Simulation summary

ordered Ge₀.₇₅Si₀.₂₅ (P3, #143), Sb_Si (site 1 of 3), 5.56% Sb by DFT-r2SCAN => unit-cell edge length a 6.886 Å, c 6.520 Å, mean dopant–neighbour distance over the 4 closest atoms 2.611 Å, relative change in volume per atom 1.257 %
ordered AlP₀.₂Sb₀.₈ (I-4, #82) by DFT (LDA) => mh* (harmonic average over directions) 0.227 m_0
NiAuSn6 (R-3), (10-10) surface, 3.7 Å film by DFT-PBEsol => theoretical Eg 0.00 eV
La3Rh4Ga2 (C2/m), neutral Rh-on-Ga antisite, 27-atom cell, from the pure elements by MACE-MPA-0 (machine-learned potential) => defect formation enthalpy ΔHf 1.09 eV
SiSn (I-4m2) by r2SCAN+D3(BJ)-ATM => average DOS within approximately ±0.4 eV of the Fermi level 0.073 states/eV per atom
HfPtGe (P31m, #157), neutral v_Hf, 27-atom cell, from the pure elements by DFT-HSE06 (remark: doubtful: it includes the strain energy of another functional's geometry) => defect formation enthalpy ΔHf 2.67 eV
(100) MgZn₂S₂Se surface (Imm2, #44), 11.7 Å film by DFT-HSE06 => theoretical Eg^dir 3.361 eV
Hf₂N (Pnnm, #58) by HISS+SOC => theoretical Eg 0.00 eV
Hf₃Au₅ (P4/mmm, #123) by DFT-PBEsol (remark: without LO-TO splitting) => highest phonon wavenumber at q = 0 (without LO–TO splitting) 153 cm-1
(010) LaRh₆In₅ surface (Cmmm, #65), 6.8 Å film by DFT-PBEsol (remark: doubtful) => average DOS within approximately ±0.2 eV of the Fermi level 0.616 states/eV per atom
KO3Br (R3m), (11-20) surface, 8.9 Å film by DFT-r2SCAN => average nearest-neighbor distance ⟨dNN⟩ 1.895 Å, slab thickness d between the centres of the outermost atoms 7.934 Å, shortest interatomic distance d_min 1.665 Å
CdI2-type SiS2 (P-3m1) by MS2 => theoretical maximum gap around the Fermi energy 1.919 eV, theoretical energy of the lowest unoccupied state relative to the highest occupied state 1.919 eV